DFT results

## wurtzite AlN [P63mc], Mn on Al's site, neutral, 4 unpaired electrons, 1e20 defects/cm³
r2SCAN + T-matrix and Boltzmann transport results
remark: this method missed its lab check; leaves out scattering by the defect's spin or reorientation
κ$_L$ (⊥ c, 300 K): 155 W m⁻¹ K⁻¹
κ$_{ph}$(300 K) along c: 157 W m⁻¹ K⁻¹

## gallium(III) nitride (GaN), Ga-site Hf, charge +1, no free-carrier scattering, 1e20 defects/cm³, averaged over directions
HSE06 (partly with r2SCAN force constants) + T-matrix and Boltzmann transport results
remark: the same calculation in r2SCAN missed its lab check on dopants that give free carriers; the defect's scattering is probably a little low; from a small supercell, whose images affect the defect strongly
κ$_{lat}$ at 300 K with the defect modeled as a pure force-constant perturbation: 175 W m⁻¹ K⁻¹

## carbon (C) [Fd-3m], Au at a substitutional site, neutral, 3 unpaired electrons
HSE06 (partly with r2SCAN force constants) + T-matrix and Boltzmann transport results
remark: the same calculation in r2SCAN missed its lab check; leaves out scattering by the defect's spin or reorientation; from a small supercell, whose images affect the defect strongly
phonon thermal conductivity at 300 K and a defect density of 1 × 10¹⁷ cm⁻³: 2580 W m⁻¹ K⁻¹
κ$_{ph}$ (T = 300 K, n$_{def}$ = 1 × 10¹⁸ cm⁻³): 2400 W m⁻¹ K⁻¹
lattice thermal conductivity at 300 K for a defect concentration of 1 × 10¹⁹ cm⁻³: 1610 W m⁻¹ K⁻¹
lattice heat conductivity for 1 × 10²⁰ defects per cubic centimetre at 300 K: 493 W m⁻¹ K⁻¹

## diamond-cubic Ge [Fd-3m], Pb on Ge's site, neutral, 1e20 defects/cm³
HSE06 (partly with r2SCAN force constants) + T-matrix and Boltzmann transport results
remark: the same calculation in r2SCAN missed its lab check
phonon thermal conductivity at 300 K with the defect's mass mismatch but unchanged force constants: 41.8 W m⁻¹ K⁻¹
κ$_{lat}$ at 300 K with the defect modeled as a pure force-constant perturbation: 56.7 W m⁻¹ K⁻¹

## 4H-silicon carbide, C-site F, 4H polytype, hexagonal (h) C site, charge -1, F relaxed off the site, no free-carrier scattering, averaged over directions
PBEsol (partly with r2SCAN force constants) + T-matrix and Boltzmann transport results
remark: the same calculation in r2SCAN missed its lab check on dopants that give free carriers; the defect's scattering is probably a little low; rough, as it's largely extrapolated to long waves; from a small supercell, whose images affect the defect strongly
lattice thermal conductivity at 300 K for a defect concentration of 1 × 10²¹ cm⁻³: 55.7 W m⁻¹ K⁻¹

## MgO [Fm-3m], P on Mg's site, charge +1, no free-carrier scattering, 1e20 defects/cm³
PBEsol (partly with r2SCAN force constants) + T-matrix and Boltzmann transport results
remark: the same calculation in r2SCAN missed its lab check on dopants that give free carriers; the defect's scattering is probably a little low
κ$_{lat}$ at 300 K with the defect modeled as a pure force-constant perturbation: 41.5 W m⁻¹ K⁻¹

## aluminum antimonide (AlSb), Al-site P, neutral, 1e20 defects/cm³
HSE06 (partly with r2SCAN force constants) + T-matrix and Boltzmann transport results
remark: the same calculation in r2SCAN missed its lab check; from a small supercell, whose images affect the defect strongly
phonon thermal conductivity at 300 K with the defect's mass mismatch but unchanged force constants: 68.1 W m⁻¹ K⁻¹
κ$_{lat}$ at 300 K with the defect modeled as a pure force-constant perturbation: 18.4 W m⁻¹ K⁻¹

## c-boron phosphide, P-site S, charge +1, no free-carrier scattering, 1e20 defects/cm³
HSE06 (partly with r2SCAN force constants) + T-matrix and Boltzmann transport results
remark: the same calculation in r2SCAN missed its lab check on dopants that give free carriers
phonon thermal conductivity at 300 K with the defect's mass mismatch but unchanged force constants: 534 W m⁻¹ K⁻¹
κ$_{lat}$ at 300 K with the defect modeled as a pure force-constant perturbation: 513 W m⁻¹ K⁻¹